DFT results

DFT-r2SCAN run on HfSnGe2O7 (C2) finished: Kurtz–Perry effective second-harmonic generation coefficient dKP = 2.50 pm/V, maximum SHG coefficient d for parallel pump and harmonic polarizations = 5.30 pm/V, Miller coefficient = 0.081 pm/V
DFT-r2SCAN run on Zn2NBr (Pna21, No. 33) finished: Kurtz–Perry effective second-harmonic generation coefficient dKP = 1.80 pm/V, maximum SHG coefficient d for parallel pump and harmonic polarizations = 3.58 pm/V, Miller coefficient = 0.032 pm/V